Computed values

amorphous Sn63Ga32Zn5 oxide by r²SCAN with HSE06's shift (remark: a learned potential made the glass) → index of refraction at 633 nm 2.038
zinc indium gallium oxide glass (Zn0.37In0.34Ga0.29O1.315) by r²SCAN with HSE06's shift (remark: a learned potential made the glass) → index of refraction at 633 nm 2.038
In-Ga-O glass (cation ratio In:Ga = 63:37) by r²SCAN with HSE06's shift (remark: a learned potential made the glass) → index of refraction at 633 nm 2.069
silicon-nitrogen glass (48 at.% Si and 52 at.% N, density 2.982 g/cm³) by r²SCAN with HSE06's shift (remark: a learned potential made the glass; this method failed a lab check: refractive index) → index of refraction at 633 nm 2.333